Simulation summary

crystal  symmetry  system  theory  remark  result
hexagonal GaN  -  complex formed by Mn replacing Ga and a missing N atom, net spin 3 μB at charge +2 and 4 μB at charge +1  DD-r2SCAN  such values missed their lab check  photoluminescence linewidth at 0 K for recombination of a conduction-band electron with the defect in charge state +2 0.45 eV
4H-SiC  P63mc  P on C's site next to Sc on Si's site, on the quasi-cubic site of C and the quasi-cubic site of Si, net spin 1 μB at charge +1 and 0 μB at charge 0  DD-r2SCAN  such values missed their lab check  photoluminescence linewidth at 0 K for recombination of a conduction-band electron with the defect in charge state +1 0.42 eV
alpha-Al2O3  R-3c, #167  Au replacing Al, net spin 1 μB at charge +1 and 2 μB at charge 0  HISS  such values missed their lab check  photoluminescence linewidth at 0 K for recombination of a conduction-band electron with the defect in charge state +1 0.81 eV; emission linewidth at 0 K for hole capture by the 0 charge state 0.71 eV